Computed values

| Crystal | Case | Functional | Remark | Result |
|---|---|---|---|---|
| low quartz (silicon(IV) oxide) | pair made of a magnesium-for-silicon substitution and an oxygen monovacancy, total magnetization (μB): 0 for q = 0, 1 for q = -1, metastable minimum for q = -1 | HISS | other motions may carry the capture; one vibration describes it poorly; from an extrapolated curve; such barriers missed their lab check, and real ones can be far lower | Eb (Marcus), hole capture, q = -1 0.46 eV |
| gas-phase abstraction Co(tmeda)Cl2 + OH → Co(CH3N(CH2)CH2CH2N(CH3)CH3)Cl2 + H2O | tmeda: tetramethylethylenediamine | ωB97M-V//ωB97X-D3(BJ) | this method missed its lab check on transition metals' reaction enthalpies; spin-contaminated | heat of reaction ΔH at 298 K -124.8 kJ/mol; ΔrG(100 °C, 1 bar) -124.5 kJ/mol; ΔrG(200 °C, 1 bar) -124.5 kJ/mol; ΔrG(300 °C, 1 bar) -124.6 kJ/mol; ΔrG(400 °C, 1 bar) -124.7 kJ/mol |
| amorphous indium gallium zinc oxide with an atomic ratio of In:Ga:Zn = 1:1:2 | O atom (bonded to 1 Ga and 2 Zn; 2.91 Å from the defect) at two interstitial H from a split H2 (charge 0; as one H on metal and a hydroxyl; the metals nearest to either H are Zn at 1.6 Å, Zn at 2.5 Å, In at 2.6 Å, In at 2.6 Å and In at 2.8 Å) | HSE06 on r2SCAN geometries | such values missed their lab check; a learned potential made the glass | oxygen-17 quadrupolar coupling C_Q 5.65 MHz |
| the reaction Ru(PF3)5* → Ru(PF3)4* + PF3* on Ru(0001) precovered with 5.0 O per nm² | 1.59 nm² cell | r2SCAN+rVV10//rev-vdW-DF2 | the same calculation in rev-vdW-DF2 missed its lab check on clean surfaces' barriers; the barrier may be too high, as the path starts above the reactants' lowest state; further bonds break past the saddle | barrier height from the adsorbed reactant to the transition state 1.44 eV; ETS − E(gas-phase reactant) 0.46 eV |
| gaseous WOF4(OMe2) | name: (dimethyl ether)tetrafluorooxotungsten | G0W0@ωB97X-D3(BJ)//ωB97X-D3(BJ) | not checked against measurements | EB of occupied level 13 (numbered from the HOMO, degenerate levels grouped) 17.2 eV; EB of occupied level 14 (numbered from the HOMO, degenerate levels grouped) 17.5 eV; EB of occupied level 15 (numbered from the HOMO, degenerate levels grouped) 17.7 eV; EB of occupied level 16 (numbered from the HOMO, degenerate levels grouped) 17.8 eV; EB of occupied level 17 (numbered from the HOMO, degenerate levels grouped) 17.9 eV; EB of occupied level 18 (numbered from the HOMO, degenerate levels grouped) 18.3 eV |
| 4H-carborundum | calcium-for-silicon substitution, 4H polytype, charge 0, spin 1, on the quasi-cubic site of Si, about Cs symmetry, nucleus: C with 3 Si at 1.84 to 1.86 Å and 1 Ca at 2.24 Å, with the most spin, mean of 2 alike | DD-PBE0 on HSE06 geometries | - | isotropic ¹³C hyperfine coupling constant 25.9 MHz; dipolar ¹³C hyperfine coupling constant T (A∥ = a_iso + 2T) 26.5 MHz; Voronoi atomic spin population ρ 0.555 electrons |
| gas-phase ligand exchange Pt(acac)2 + Al(CH3)2Cl → Pt(acac)Cl + Al(acac)(CH3)2 | acac: acetylacetonate | transition-state theory with Eckart tunneling on r2SCAN-D4//ωB97X-D3(BJ) | not checked against measurements; overstated, as the saddle lies below the reactants; the pair may be trapped as a complex | log10 of the bimolecular rate constant in cm³/(molecule·s) at 100 °C (high-pressure limit) -14.7; log10 of the bimolecular rate constant in cm³/(molecule·s) at 200 °C (high-pressure limit) -14.9; log10 of the bimolecular rate constant in cm³/(molecule·s) at 300 °C (high-pressure limit) -14.9; log10 of the bimolecular rate constant in cm³/(molecule·s) at 400 °C (high-pressure limit) -15.0 |
| amorphous indium gallium zinc oxide with an atomic ratio of In:Ga:Zn = 1:3:6 | O atom (bonded to 3 Zn; 3.09 Å from the defect) at an O vacancy holding one H (charge +1; as H on metal; the missing O was bonded to 1 Ga and 3 Zn; nearest metals Zn at 1.8 Å, Zn at 1.8 Å, Zn at 2.7 Å, Zn at 2.9 Å and Ga at 2.9 Å) | LAK on r2SCAN geometries | such values missed their lab check; a learned potential made the glass; includes a lasting rearrangement of the glass | oxygen-17 quadrupolar coupling C_Q 5.14 MHz |